DFT results

Formula & Space group & Method & Remark & E_f [eV per atom] \\
\hline
AgGaSeTe & R3m & PET-OMat-S (machine-learned potential) & doubtful: it includes the strain energy of another functional's geometry & -0.04 \\